DFT results

Ga7PAs5Sb (space group P1), Si substituting for Ga (site 3 of 7), 1 in 14
functional: PET-OMat-S+D3(BJ) (machine-learned potential)
ΔE_sub: 1.0 eV

zirconium silicate (ZrSiO₄) (space group I4₁/amd, No. 141), silicon-site beryllium, 1-in-8 replacement
functional: r2SCAN
net spin magnetic moment per cell: 2 μ_B
largest local magnetic moment (spin contribution): 0.339 μ_B